Calculated properties

r²SCAN gives largely disordered Ca/a-HfO2, with 4.5 O/nm² at the interface (remark: a learned potential made the glass; this method failed its lab check) an eWF of 3.297 eV.
r2SCAN+rVV10 predicts that a Sb2Te(0001)/ZnTe(111)B junction (remark: this method failed a lab check: work of separation) has a work of separation of 0.45 J/m^2.